Bi2TeO6 (No. 64); HSE06; computed band gap: 2.84 eV
Al8Co2Pr (No. 55); r2SCAN (remark: 4f levels left out); computed band gap: 0.00 eV
TaAlO4 (No. 109); HSE06; computed band gap: 4.35 eV
NiSiO3 (No. 189), NM calculation; r2SCAN+U+rVV10; computed band gap: 2.25 eV
Au2Ta11C9 (No. 166); r2SCAN; computed band gap: 0.00 eV
Li6AlCl9 (P-31m); HSE06; computed band gap: 6.33 eV
Cs12GaGe4NbS18 (No. 8); HSE06; computed band gap: 1.63 eV
LiScCrAs2 (Pnma); r2SCAN+rVV10; computed band gap: 0.23 eV
HfMg2O4 (No. 74), NM calculation; r2SCAN; computed band gap: 4.86 eV
AlKTe2 (No. 122); r2SCAN; computed band gap: 2.74 eV
ordered InTe0.5Se2.5 (No. 1); r2SCAN+rVV10; computed band gap: 1.49 eV
Sc2CaSrO5 (No. 11); r2SCAN; computed band gap: 3.52 eV
Ge2IrO6 (No. 31); r2SCAN; computed band gap: 0.00 eV
Hg6SiPo4S4 (No. 216); r2SCAN+rVV10; computed band gap: 0.00 eV
RhAgTe2 (No. 160); r2SCAN; computed band gap: 0.00 eV
V2Co2O7 (No. 15); r2SCAN+U; computed band gap: 2.34 eV
Ga2Sc2FeO6N (No. 186); r2SCAN+U; computed band gap: 2.16 eV
Fe5WSi2 (No. 115); r2SCAN; computed band gap: 0.00 eV
Al2CeLaO6 (No. 121); r2SCAN; computed band gap: 0.89 eV
PtSe2 (Pbcn), no spin; r2SCAN+rVV10; computed band gap: 0.00 eV [experiment: PtSe2 (1T, P-3m1): band gap = 0.62 eV (film, bilayer, scanning tunneling spectroscopy)]
GdZrO4 (P-1); r2SCAN; computed band gap: 3.91 eV
NiN2O2F4 (No. 14); HSE06; computed band gap: 2.75 eV
MoZn2O5 (No. 11); r2SCAN; computed band gap: 2.49 eV
InNi2Sb3 (No. 44); r2SCAN+rVV10; computed band gap: 0.00 eV
tetragonal scheelite BiVO4 (I41/a); an optimally tuned hybrid with spin-orbit coupling; computed band gap: 3.18 eV
AlPSe4 (I-4); HSE06; computed band gap: 2.29 eV
Mn2GaAlAs4O16 (No. 5); r2SCANh; computed band gap: 3.26 eV
W3O5 (Pnnm); HSE06; computed band gap: 0.83 eV
CrInBr7 (No. 2); r2SCAN+U+rVV10; computed band gap: 0.42 eV
ZrCa3O5 (No. 12); r2SCAN; computed band gap: 4.48 eV
NbEuPrSrO6 (No. 2); HSE06 (remark: 4f levels left out); computed band gap: 1.56 eV
IrCd3O6 (No. 146); HSE06; computed band gap: 1.61 eV